- In₂Te₂S (space group Imm2): strained cells' levels (r2SCAN, without spin-orbit coupling) DP constant for holes 2.1 eV
- Mn4RuAl5 (space group P4/m): r2SCAN meta-GGA shear modulus G 75 GPa, E-modulus 184 GPa
- (110) Cu₂ZnGeTe₄ surface (space group I-42m): r2SCAN+rVV10 E_surf 0.54 J/m2
- Ni3RhAl4 (space group P4/mmm): r2SCAN meta-GGA B0 186 GPa
- barium digermanate (space group Cmce): HSE06 hybrid DFT ion-clamped dielectric constant 3.59, frequency of the lowest Γ-point optical mode 43 cm⁻¹, ω_max(Γ) with LO–TO splitting 907 cm⁻¹
- Zr₂Nb₂C₃N (space group R-3m): r2SCAN meta-GGA magnetic moment 0.00 μB/atom
- NbVSi₄ (space group P2): r2SCAN meta-GGA magnetic moment 0.00 μB/atom
- CrB-type manganese monoboride: G0W0 from PBEsol electron lifetime at 2 eV (G0W0 on PBEsol) 3.3 fs, electron inelastic mean free path at 2 eV (G0W0 on top of PBEsol) 1.0 nm, electron inelastic mean free path at 5 eV (G0W0 on top of PBEsol) 0.5 nm, inelastic lifetime τ of 2 eV holes from PBEsol-based G0W0 3.5 fs, PBEsol+G₀W₀ inelastic mean free path (IMFP) of 2 eV holes 0.9 nm, λ_maj/λ_min for 2 eV electrons (G0W0/PBEsol) 3.8
- Pb₂Bi₂Te₄S (space group P-3m1): HSE06+D3 calculated minimum vertical gap between the valence and conduction bands 0.72 eV, density 8.24 g cm⁻³, formation energy with respect to competing phases 9 meV/atom
- Sc₂InN (space group P6₃/mmc): rev-vdW-DF2 magnetic moment 0.00 μB/atom
- Tb₃FeB₇ (space group Cmcm): r2SCAN meta-GGA B0 169 GPa
- (310) Y₅MgTe₄ surface (space group I4/m): r2SCAN+rVV10 work function 3.18 eV